First-principles data

Zn8SeTe7 (space group P3m1) | GGA-PBEsol | softest optical mode frequency at q = 0 (negative if unstable) 20.60 cm⁻¹
rhombohedral In2Al3As5 (space group R-3m, #166) | MACE-MPA-0 (machine-learned potential) | softest optical mode frequency at q = 0 (negative if unstable) 48.27 cm⁻¹
cubic TaAlPt4 (space group F-43m, #216) | r²SCAN | softest optical mode frequency at q = 0 (negative if unstable) -111.6 cm⁻¹
rhombohedral BaSb2Al2O7 (space group R32, #155), -1.2% uniaxial strain along [11-20] | r²SCAN | softest optical mode frequency at q = 0 (negative if unstable) 50.26 cm⁻¹ | mean electronic dielectric constant ε∞ 3.264 | isotropically averaged refractive index n(λ → ∞) 1.807